Simulation summary

| Crystal | Symmetry | Case | Theory | Remark | Result |
|---|---|---|---|---|---|
| AlCl3 adsorption complex on an isolated two-dimensional WS2 single layer | - | coverage 0.72 per nm², intact | r2SCAN+rVV10 | not checked against measurements | adsorption energy (against half a free Al2Cl6 molecule) 0.00 eV |
| isolated neutral Pd–In atom pair | - | lowest electronic state found, relative to the separate atoms | scalar-relativistic Hartree-Fock | not checked against measurements | interaction energy (1.4 Å apart) 47.32 eV; interaction energy (1.5 Å apart) 30.31 eV; interaction energy (1.6 Å apart) 19.16 eV; interaction energy (1.8 Å apart) 7.195 eV; interaction energy (2 Å apart) 2.174 eV; interaction energy (2.2 Å apart) 0.159 eV |
| α-quartz SiO2(0001) slab terminated with 9.7 fluorine atoms per nm² | - | etch step (*O)SiF3 + HF(g) + H2O(g) → *OH + H2O(g) + SiF4(g) (HF breaking the last Si-O back bond, with H2O as the proton's relay; once the site has reacted with 1 HF), 1.44 nm² cell | HSE06-D3(BJ)//r2SCAN+rVV10 | one edge is a state of the slab's back | calculated gap of the thin slab with its surface states (before the step) 7.73 eV; highest occupied level of the slab (before the step, relative to vacuum) -10.2 eV; lowest unoccupied level of the slab (before the step, relative to vacuum) -2.46 eV; calculated gap of the thin slab with its surface states (after the step, with any gaseous product gone) 7.66 eV; highest occupied level of the slab (after the step, with any gaseous product gone, relative to vacuum) -9.96 eV; lowest unoccupied level of the slab (after the step, with any gaseous product gone, relative to vacuum) -2.30 eV |
| O at an interstitial site in amorphous In-Zn oxide (In:Zn = 1:3 at. ratio) | - | mean over sites | HSE06 (relaxed in HSE06) | a learned potential made the glass; not checked against measurements, and a related check on crystals missed; the RPA puts such levels lower in energy | transition level below conduction band (0/-2) 0.57 eV |
| fluorinated anatase TiO2(101), with 10.3 F per nm² | - | reaction Ti* + 4 F* + 4 HCl(g) → Ti vacancy + TiCl4(g) + 4 HF(g) at a top Ti atom (originally bonded to 4 O and 2 F), 1.16 nm² cell | rev-vdW-DF2//r2SCAN+rVV10 | r2SCAN+rVV10 missed its lab check on which materials etch | overall reaction energy per atom removed 3.76 eV |
| SiH2N(CH3)2* dissociation to N(CH3)2* and SiH2* on the silicon-terminated hexagonal MoSi2(10-11) surface | - | - | harmonic transition-state theory on rev-vdW-DF2 | this method missed its lab check on barriers; further bonds break past the saddle | log10 of the backward rate constant in s⁻¹ (300 °C, per site at unit coverages) 8.6 |
| isolated neutral H–Sr atom pair | - | lowest electronic state found, relative to the separate atoms | scalar-relativistic r2SCAN | not checked against measurements | interaction energy (1.2 Å apart) 4.669 eV; interaction energy (1.3 Å apart) 2.631 eV; interaction energy (1.4 Å apart) 1.135 eV; interaction energy (1.5 Å apart) 0.043 eV; interaction energy (1.6 Å apart) -0.745 eV |
| Ir(cyclo[CH2CHCHCHCHCH])(MeCp) adsorbed on Ir(111) | - | - | RPBE//rev-vdW-DF2 | the same calculation in rev-vdW-DF2 missed its lab check | formation energy (against Ir(s), CH4(g) and H2(g)) 14.73 eV |
| R3m InGaZnO4 with 11.1% of the In atoms replaced by Zr (1.4×10²¹ cm⁻³) | - | crystal with Ga and Zn in separate layers, periodic array of neutral dopants, at the undoped r2SCAN lattice, site symmetry m | DFT-r2SCAN | not checked against measurements; the cell's shape limits the site symmetry | mean nearest-neighbor distance of Zr 2.141 Å; shortest nearest-neighbor distance of Zr 2.101 Å; longest nearest-neighbor distance of Zr 2.180 Å; displacement of Zr from the lattice site 0.25 Å; mean nearest-neighbor distance of the replaced atom in the undoped host 2.188 Å |
| the Rh adatom on Rh-terminated Pnma Rh2Si(100) | - | ideal cut, lowest-energy termination | PBEsol + transition-state theory with r2SCAN vibrations | the same calculation in r2SCAN missed its lab check on pure metals' adatoms; a lower path may exist | log10 of the defect's own diffusion coefficient in cm²/s at 300 °C (across [010]) -17.2; log10 of the surface mass-transport diffusivity δD in cm³/s at 100 °C (across [010], stoichiometric crystal) -41.0; log10 of the surface mass-transport diffusivity δD in cm³/s at 300 °C (across [010], stoichiometric crystal) -29.8; log10 of the surface mass-transport diffusivity δD in cm³/s at 400 °C (across [010], stoichiometric crystal) -26.7 |
| a bilayer of GaSe-type In2SSe (S-In-In-Se from the bottom) on InSe in AbbA AbbA stacking | - | sites lettered from the bottom, anions in capitals, strained to a common lattice | HSE06-D3(BJ) on r2SCAN+rVV10 geometries | not checked against measurements; sensitive to the layer spacing, which this method didn't relax | energy relative to AbbA BccB stacking 135.84 meV per unit cell |
| NH2/NH-terminated amorphous Si3N4 (4.3 NH2/nm², 4.3 NH/nm²) | - | reaction [CH3O3S]* + Ru(EtCp)2 → EtCp* + [CH3O3S]Ru(EtCp) (Ru(EtCp)2 = bis(ethylcyclopentadienyl)ruthenium) at a full inhibitor layer of methanesulfonic acid (bound by MeSO3H + NH2* → CH3SO3* + NH3; 3.4 per nm²), 1.16 nm² cell | ωB97M-V//r2SCAN+rVV10 | not checked against measurements; from a constrained structure, not a true saddle; its edge-sharing tetrahedra may be unusually reactive; one patch of a glass that a learned potential made; the slab has a lower form | transition-state energy (relative to the separated reactants) 5.06 eV; activation barrier (from the adsorbed state) 5.95 eV |
| CO(ads) → C(ads) + O(ads) over Si-terminated TaSi2 (10-12) | - | - | harmonic transition-state theory on rev-vdW-DF2 | this method missed its lab check on barriers | log10 of the forward rate constant in s⁻¹ (200 °C) 1.3; log10 of the forward rate constant in s⁻¹ (300 °C) 3.1; log10 of the forward rate constant in s⁻¹ (400 °C) 4.4; log10 of the reaction probability per collision from the gas (300 °C) -0.7 |
| intermediate of the gas-phase reaction MoOF4 + HOSiH2OSiH2OH → MoO(OSiH2OSiH2OH)F3 + HF | - | singlet, whose only reacting bonds are the old H-O and the new H-F, off the path; path: proton relay through the neighboring OH; second reactant: a molecular model of a pair of neighbouring silanols; surface modeled: silica | ωB97X-D3(BJ) | - | entropy at 298 K and 1 bar relative to the separated reactants -183.4 J/(mol K); Mo-O distance (additional bond between the two reactants) 1.83 Å; Mo-O Mayer bond order (additional bond between the two reactants) 1.01; total Hirshfeld charge on the first reactant's atoms -0.09 e |
| wurtzite AlN | P63mc | Mn on Al's site, charge -1, 5 unpaired electrons, no free-carrier scattering, averaged over directions | HSE06 (partly with r2SCAN force constants) + T-matrix and Boltzmann transport | the same calculation in r2SCAN missed its lab check on dopants that give free carriers; the defect's scattering is probably a little low; leaves out scattering by the defect's spin or reorientation | lattice thermal conductivity at 300 K (1e17 defects/cm³) 339 W/(m K); lattice thermal conductivity at 300 K (1e18 defects/cm³) 333 W/(m K); lattice thermal conductivity at 300 K (1e19 defects/cm³) 288 W/(m K); lattice thermal conductivity at 300 K (1e20 defects/cm³) 171 W/(m K); lattice thermal conductivity at 300 K (1e21 defects/cm³) 67.2 W/(m K) |
| a Si dangling bond (backed by three C) with added F near the interface of SiO2 on the polar faces of 4H-SiC | - | 0.8 Å into the 4H-SiC from interface 1, the Si face, (0001), of 4H-SiC against SiO2 | DFT-r2SCAN | one site in one model; the site was built around H, so may be tight; a lower structure may be missing; not checked against measurements | passivation reaction energy (negative if exothermic) exchanging atoms with F2 molecules (Fermi level at mid-gap of 4H-SiC) -5.21 eV; passivation reaction energy (negative if exothermic) from HF, releasing 1/2 H2 (Fermi level at mid-gap of 4H-SiC) -2.39 eV |
| the reaction Ru(CH3C(CH)C(CH2)CH3)(CO)3* → Ru(CO)3* + CH3C(CH)C(CH2)CH3* on Ru(10-11) | - | - | harmonic transition-state theory on RPBE//rev-vdW-DF2 | - | log10 of the forward rate constant in s⁻¹ (200 °C) 9.1; log10 of the forward rate constant in s⁻¹ (300 °C) 9.5; log10 of the forward rate constant in s⁻¹ (400 °C) 9.9 |
| aqueous [BiF4(H2O)]⁻ | - | distorted square pyramidal, singlet | ωB97M-V/SMD//B3LYP-D4 with no outer waters | - | intrinsic atomic orbital charge on Bi 1.86 e; mean intrinsic atomic orbital charge per F ligand -0.74 e; intrinsic atomic orbital charge on the water ligand 0.09 e; intrinsic atomic orbital charge on the most positive H 0.423 e |
| formation of NH2* and H* from NH3* on the Mo(110) slab with Cp preadsorbed at a surface density of 1.7 nm⁻² | - | 1.75 nm² cell | harmonic transition-state theory on rev-vdW-DF2 | this method missed its lab check on clean surfaces' barriers | log10 of the forward rate constant in s⁻¹ (200 °C) 5.8; log10 of the forward rate constant in s⁻¹ (300 °C) 6.9; log10 of the forward rate constant in s⁻¹ (400 °C) 7.7; log10 of the backward rate constant in s⁻¹ (300 °C, per site at unit coverages) -1.3 |
| low-density amorphous InGaZnO4 (4.75 g/cm³) | - | O atom (bonded to 1 In, 1 Ga and 1 Zn; 2.99 Å from the defect) at interstitial H (charge -1; as H on metal; nearest metals In at 1.7 Å, Zn at 3.2 Å, Ga at 3.4 Å, Ga at 3.7 Å and Zn at 3.8 Å) | HSE06 on r2SCAN geometries | such values missed their lab check; a learned potential made the glass; usually not the lowest form at this charge | quadrupole coupling C_Q of ¹⁷O -4.73 MHz |
| gaseous CF3CH2CF3⁺ | - | doublet, cation of: 1,1,1,3,3,3-hexafluoropropane | ωB97X-D3(BJ) | - | shortest C-F bond length 1.278 Å; longest C-F bond length 1.334 Å; shortest C-C bond length 1.526 Å; longest C-C bond length 2.032 Å; C-H bond length 1.090 Å |
| gas-phase reaction GaH2(hmds) → GaH2 + hmds | - | hmds: bis(trimethylsilyl)amido | a collision-limit estimate on CCSD(T)//PBE0-D3(BJ) | not checked against measurements | log10 of an upper bound on the high-pressure rate constant in s⁻¹ (200 °C) -26.7; log10 of an upper bound on the high-pressure rate constant in s⁻¹ (300 °C) -18.8; log10 of an upper bound on the high-pressure rate constant in s⁻¹ (400 °C) -13.2 |
| HCN* → CH* + N* on TiN(100) (N/Ti-terminated) | - | - | RPBE//rev-vdW-DF2 | not checked against measurements | reaction energy (each species adsorbed separately) 1.94 eV |
| gaseous WO(NH2)2 | - | name: diamidooxotungsten | CCSD(T)//ωB97X-D3(BJ) | not checked against measurements | vertical ionization energy 7.12 eV; adiabatic ionization energy 7.12 eV; adiabatic electron affinity 0.60 eV; anion vertical detachment energy 1.29 eV |
| aqueous half-reaction [CrO2Cl(OH)] + 2 H2O + 3 H⁺ + 3 e⁻ ⇌ [CrCl(OH)2(H2O)3] | - | - | r2SCAN-D4/SMD//B3LYP-D4 with no outer waters | the same calculation in ωB97M-V/SMD missed its lab check; the method's mean absolute error on like measurements is 0.26 V | standard reduction potential vs SHE 0.84 V |
| bixbyite (Ia-3) In2O3 with a hydroxylated (111) face carrying bridging OH at an areal density of 3.4 nm⁻² | - | surface In atom (bonded to 6 O; 1.2 Å below the surface's top heavy atom; one of 10 alike) | r2SCAN+rVV10 | - | shortest bond length In-O 2.09 Å; longest bond length In-O 2.31 Å |
| the aqueous equilibrium [GeF3(OH)3]²⁻ + HF ⇌ [GeF4(OH)2]²⁻ + H2O | - | - | r2SCAN-D4/SMD//B3LYP-D4 with no outer waters | not checked against measurements, and ωB97M-V/SMD's mean absolute error on binding constants is 8.1 log units | log10 of the equilibrium constant at 25 °C 10.1 |
| *CCHCHCHCC → *CCCHCHCC + *H on the Al/Ni-terminated NiAl(110) facet | - | - | rev-vdW-DF2 | not checked against measurements | reaction energy (each species adsorbed separately) 0.17 eV |
| gaseous PFCl⁻ | - | singlet, anion of: chlorofluorophosphorus | ωB97M-V//ωB97X-D3(BJ) | - | electronic energy of the triplet relative to the singlet 0.50 eV |
| gaseous Co(N2) | - | name: (dinitrogen)cobalt | ωB97M-V//ωB97X-D3(BJ) | not checked against measurements; a ground state's spin is unsure; spin-contaminated | adiabatic ionization energy 6.50 eV |
| one Cl atom replacing one O atom in amorphous In-Zn oxide (In:Zn atomic ratio 2:1) | - | at an O site originally bonded to Zn at 1.87 Å, In at 2.04 Å, Zn at 2.05 Å | DFT-r2SCAN | a learned potential made the glass; not checked against measurements; one site in one model | reaction energy of filling the O vacancy (negative if favourable) (from ½Cl2, charge 0 when empty and +1 when filled, Fermi level at the conduction band minimum) -2.31 eV; reaction energy of filling the O vacancy (negative if favourable) (from ½Cl2, charge +2 when empty and +1 when filled, Fermi level at the conduction band minimum) -2.68 eV |
| Ag | Fm-3m | single vacancy, in the lowest form on its migration path | DFT-r2SCAN | the same calculation in PBEsol missed its lab check | relaxation volume -5.7 Å³ |